DFT results

Task: estimate the optB88-vdW result for CdZnSnO4 in Pmma (-1% uniaxial strain along [001]).
Answer: electron effective mass m* 0.16 m₀